Simulation summary

r2SCAN ΔSCF on HSE06 geometries run on SiO2 on (110) silicon (model 2), Si atom (bonded to 4 Si at 2.35 to 2.44 Å; 1.0 Å into the Si from the interface) in a stack (remark: atoms' shifts narrowly missed their lab check; one small model of the interface; the frozen core made Si's shifts 12% too large in test molecules) finished: Si 2p core-electron binding energy shift (ΔCEBE), with the average inside the silicon set to zero = 0.13 eV